First-principles data

HfTi3O8 (space group Cmmm), -0.75% uniaxial strain along [010] by revPBE → calculated Eg (direct) 2.195 eV